## ordered Hf$_{0.5}$Ti$_{0.5}$N [R$\bar{3}$m], O incorporated on the N sublattice, 1 in 14
SevenNet-0 (machine-learned potential) results
substitution energy E$_{sub}$: -1.28 eV

## Hf$_{3}$Ge$_{2}$ [P4/mbm], Be incorporated on the Ge sublattice, 1 in 12
HSE06 results
substitution energy E$_{sub}$: 1.64 eV

## Sr$_{6}$SeTe$_{5}$ [C2/m], Cl incorporated on the Te sublattice (site 1 of 3), 1 in 15
AM05 results
remark: doubtful: it includes the strain energy of another functional's geometry
substitution energy E$_{sub}$: -0.20 eV

## MgTaRuCo [F$\bar{4}$3m], Ir incorporated on the Co sublattice, 1 in 8
r²SCAN results
substitution energy E$_{sub}$: -1.47 eV

## B2 RuAl [Pm-3m], Ti substituting for Ru, 1 in 16
PBEsol results
substitution energy E$_{sub}$: -0.01 eV

## HfS3 [P21/m], Nb substituting for Hf, 1 in 12
r2SCAN+D3(BJ)-ATM results
remark: doubtful
substitution energy E$_{sub}$: 2.05 eV

## Zn2SiO4 [I-42d], Ag substituting for Si, 1 in 8
PBEsol results
substitution energy E$_{sub}$: 11.86 eV

## ordered GaTe$_{0.375}$Se$_{0.375}$S$_{0.25}$ [Cm], Sn incorporated on the Ga sublattice (site 4 of 8), 1 in 16
rVV10 results
substitution energy E$_{sub}$: 1.10 eV

## RbZn2BO3Br2 [R32], Hg substituting for Zn, 1 in 8
PET-OMat-S+D3(BJ) (machine-learned potential) results
substitution energy E$_{sub}$: 2.46 eV

## TiNb$_{2}$C$_{2}$ [C2/c], Zr incorporated on the Ti sublattice, 1 in 6
BLYP results
remark: doubtful: it includes the strain energy of another functional's geometry
substitution energy E$_{sub}$: 0.17 eV

## La$_{4}$GeAs$_{2}$ [I$\bar{4}$2d], P incorporated on the As sublattice, 1 in 8
HSE06 results
remark: doubtful: it includes the strain energy of another functional's geometry
substitution energy E$_{sub}$: 0.07 eV

## Ca$_{2}$CdBi$_{2}$ [Cmc2$_{1}$], Hg incorporated on the Cd sublattice, 1 in 6
HSE06 results
remark: doubtful: it includes the strain energy of another functional's geometry
substitution energy E$_{sub}$: 0.25 eV

## ordered In$_{0.8}$Al$_{0.2}$As$_{0.6}$Sb$_{0.4}$ [P1], Pb incorporated on the In sublattice (site 2 of 4), 1 in 12
PBEsol results
remark: doubtful
substitution energy E$_{sub}$: 0.96 eV

## Ta$_{4}$V$_{9}$ [R$\bar{3}$m], Cr incorporated on the vanadium sublattice (6-fold site), 1 in 36
vdW-DF2 results
substitution energy E$_{sub}$: -0.14 eV

## ordered BiSbS$_{0.5}$Te$_{2.5}$ [Cm], As incorporated on the Te sublattice (site 5 of 5), 1 in 15
LDA results
remark: doubtful: it includes the strain energy of another functional's geometry
substitution energy E$_{sub}$: 0.64 eV

## Rb4PtAs2 [R-3m], P substituting for As, 1 in 8
PET-OMat-S (machine-learned potential) results
substitution energy E$_{sub}$: 0.05 eV

## paraelectric SbSI [Pnma], P substituting for Sb, 1 in 8
MACE-MPA-0 (machine-learned potential) results
remark: doubtful: it includes the strain energy of another functional's geometry
substitution energy E$_{sub}$: 0.62 eV

## Cs$_{2}$PtP$_{2}$ [C2/c], Se incorporated on the P sublattice, 1 in 12
AM05 results
remark: doubtful: it includes the strain energy of another functional's geometry
substitution energy E$_{sub}$: -0.05 eV

## chalcopyrite cadmium tin phosphide, Pd incorporated on the Sn sublattice, 1 in 8
r2SCAN+rVV10 results
substitution energy E$_{sub}$: 1.64 eV

## barium nickelate [P6$_{3}$mc], Ca incorporated on the Ba sublattice, 1 in 6
HSE06 results
substitution energy E$_{sub}$: 0.72 eV

## W$_{2}$MoReS$_{8}$ [Imm2], Ta incorporated on the W sublattice, 1 in 4
r²SCAN results
remark: doubtful: it includes the strain energy of another functional's geometry
substitution energy E$_{sub}$: -1.21 eV

## stannite Cu$_{2}$ZnSiTe$_{4}$, Sn incorporated on the Zn sublattice, 1 in 4
r2SCAN+D3(BJ)-ATM results
remark: doubtful: it includes the strain energy of another functional's geometry
substitution energy E$_{sub}$: 1.81 eV

## CsEuF3 [Pm-3m], La substituting for Eu, 1 in 8
r²SCAN results
remark: doubtful: it includes the strain energy of another functional's geometry
substitution energy E$_{sub}$: 1.19 eV

## ZnAlNO [Pca2$_{1}$], C incorporated on the N sublattice, 1 in 8
HSE06 results
substitution energy E$_{sub}$: 4.70 eV

## CuCd$_{6}$InO$_{8}$ [P$\bar{4}$2m], Zn incorporated on the Cd sublattice (site 3 of 3), 1 in 12
r2SCAN+D4 results
substitution energy E$_{sub}$: -0.96 eV

## TiTa$_{3}$Co$_{8}$ [P$\bar{4}$m2], Sn incorporated on the Ta sublattice (next to 12 Co and 4 Ta), 1 in 6
r2SCAN+rVV10 results
substitution energy E$_{sub}$: 0.39 eV

## TiSi$_{4}$C$_{5}$ [Cm], Al incorporated on the Si sublattice (site 4 of 4), 1 in 12
MACE-MPA-0 (machine-learned potential) results
substitution energy E$_{sub}$: 0.67 eV

## cubic double perovskite strontium aluminum tantalate, Te incorporated on the Ta sublattice, 1 in 4
HSE06 results
remark: doubtful: it includes the strain energy of another functional's geometry
substitution energy E$_{sub}$: 8.86 eV

## Mn$_{3}$CuAl$_{4}$ [P4/mmm], Cd incorporated on the Mn sublattice (site 2 of 2), 1 in 12
r²SCAN results
remark: doubtful
substitution energy E$_{sub}$: 1.62 eV

## Magnéli phase Ti$_{6}$O$_{11}$, F incorporated on the O sublattice (site 1 of 11), 1 in 22
HSE06 results
remark: doubtful: it includes the strain energy of another functional's geometry
substitution energy E$_{sub}$: 0.21 eV

## barium metatantalate [C2/m], Mo incorporated on the Ta sublattice, 1 in 12
SOGGA results
remark: doubtful: it includes the strain energy of another functional's geometry
substitution energy E$_{sub}$: 3.70 eV

## YVO4 [I41/amd], Ni substituting for V, 1 in 8
PBEsol results
remark: doubtful
substitution energy E$_{sub}$: 9.11 eV